r2SCAN and r2SCAN+rVV10 predicts that ZrSe2 (zirconium(IV) selenide) in P63mc (remark: signs depend on the cell's orientation) has a linear electro-optic coefficient r33 of 3.75 pm/V, a linear electro-optic coefficient r51 of -1.80 pm/V and a linear electro-optic coefficient r13 of -0.01 pm/V.
r2SCAN gives LaFeN2 in P3121 a formation energy of -1.01 eV per atom.
r2SCAN and r2SCAN+rVV10 gives MgInGaTe4 in I-4 a high-frequency dielectric constant ε_∞ of 7.77, an ε_ion of 2.64, a refractive index n of 2.79, a double refraction of 0.031, a reflectance in the transparent region below the gap of 0.223 and an electronic contribution to the polarizability of 38.6 Å³ per formula unit.
r2SCAN and r2SCAN+rVV10 gives Pb9(ClO4)2F16 in R-3 a highest infrared-active longitudinal optical mode frequency of 1140 cm⁻¹.